Computed values

[r2SCAN] WMo₂, (001)-oriented film, about 13 Å thick ({110} on the underlying cubic axes), with Ru for the outermost Mo: vacuum work function = 4.55 eV
[PBE] AuCuSn₂ [Imm2], (0 1 0) facet, 10.7 Å film: vacuum work function = 4.43 eV
[PBEsol] WN, (10-10) film, about 8 Å thick, with In for the outermost W: vacuum work function = 3.77 eV
[PBEsol] Zn2Al3, (010) film, about 14 Å thick ({110} on the underlying cubic axes): vacuum work function = 4.05 eV